Formula & Symmetry & System & Functional & Remark & Result & measured \\
\hline
AcCuTeO$_{6}$ & P312 & Ac$_\text{i}^{0}$, 27-atom cell, from the pure elements & PBEsol & doubtful: two programs disagree under PBEsol & defect formation enthalpy ΔH$_{f}$ -4.90 eV & - \\
Ca6AuSb2 & P-62m & (10-10) surface, 14.2 Å film & HISS & doubtful & WF 2.72 eV & - \\
TaC (tantalum carbide) & I4/mmm & v$_\text{C}^{0}$, under -1.6% of biaxial strain in the (001) plane, 32-atom cell, C-rich & r2SCAN+rVV10 & doubtful: it includes the strain energy of another functional's geometry & defect formation enthalpy ΔH$_{f}$ 0.60 eV & - \\
Ti4NbGe3 & I4/mcm & (101) surface, 9.0 Å film & r2SCAN & - & density of states within about 0.2 eV of the Fermi energy 0.898 states/eV per atom & - \\
intermetallic PtBi$_{2}$ & P$\bar{3}$m1 & - & TM & - & density of states within about 0.4 eV of the Fermi energy 0.562 states/eV per atom & - \\
Zr$_{2}$S$_{3}$ (zirconium sulfide) & R$\bar{3}$ & v$_\text{Zr}^{0}$ (site 1 of 3), 40-atom cell, Zr-rich & r2SCAN & - & defect formation enthalpy ΔH$_{f}$ 2.16 eV & - \\
Fe4Pt2Pd3 & C2/m & (001) surface, 15.3 Å film & r2SCAN & - & WF 4.26 eV & - \\
MgCdSSe (010) surface & Pm & 18.7 Å film & PBEsol & - & surface energy σ 0.46 J m-2 & - \\
Zr2TiNbN4 & P4mm & - & PBEsol & - & bulk modulus K 283 GPa & - \\
Ca3Ag2Zn2P4 & P-3m1 & - & r2SCAN & - & a-axis length 4.213 Å; c-axis lattice parameter 14.51 Å & - \\
Sc3Au2Cu & P4/mmm & (110) surface, 9.4 Å film & BLYP & - & density of states within about 0.2 eV of the Fermi energy 0.924 states/eV per atom & - \\
TeO$_{2}$ (010) surface & Fdd2 & 13.2 Å film & r2SCAN & - & surface energy σ 0.49 J m-2 & - \\
GdPdSb (gadolinium palladium antimonide) & - & (10$\bar{1}$0) thin film, about 8 Å thick, with Au for the outermost Pd & HSE03 & - & magnetization M 2.45 μB/atom & - \\
InAlBSb3 & Imm2 & neutral Sb-on-Al antisite, 30-atom cell & PBEsol & - & density of states within about 0.4 eV of the Fermi energy 0.249 states/eV per atom & - \\
intermetallic V$_{7}$Co & Im$\bar{3}$m & Mo$_\text{V}$ (next to 8 V), 1 in 28 & LDA & doubtful: it includes the strain energy of another functional's geometry & substitution energy -0.24 eV & - \\
InGaAl2P4 & P2221 & - & LDA & - & theoretical largest energy gap near the Fermi level 1.373 eV; theoretical energy gap between occupied and unoccupied states 1.373 eV & - \\
U2PN2 & P-3m1 & - & PBEsol & - & a-axis length 3.735 Å; c-axis lattice parameter 6.420 Å & a = 3.805, c = 6.596 Å (Ce2O2S type, neutron diffraction) \\
MgCoAs (magnesium cobalt arsenide) & Pnma & (110) surface plane, 5.0 Å film & r2SCAN & - & surface energy σ 1.15 J m-2 & - \\
intermetallic Ti$_{3}$MnFe$_{2}$ & P4/mmm & Cu$_\text{Mn}$, 1 in 4 & HSE06 & - & density of states within about 0.4 eV of the Fermi energy 0.231 states/eV per atom; electron spin polarization in an energy window around E$_{F}$ -3.36 %; total spin moment per cell 0.486 μB; maximum atom-resolved spin moment 0.806 μB & - \\
intermetallic PtNi$_{4}$ & I4/m & - & PBEsol & - & mean atomic volume 11.4 Å^3/atom & - \\
AlB2-type HfB2 & P6/mmm & Ir substituting for Hf, 1 in 8 & PET-OMat-S (machine-learned potential) & - & substitution energy 4.54 eV & - \\
Sr2Pd3 & Cmce & - & MACE-MPA-0 (machine-learned potential) & - & formation enthalpy -0.63 eV atom⁻¹ & - \\
SrLa$_{2}$SnO$_{6}$ (strontium lanthanum tin oxide) & R$\bar{3}$ & Ba$_\text{Sr}$, 1 in 4 & r2SCAN+SOC & - & substitution energy 0.98 eV & - \\
BZrN2Cl & I-4m2 & (100) surface, 7.8 Å film & r2SCAN & - & ionization potential (IP) 6.65 eV & - \\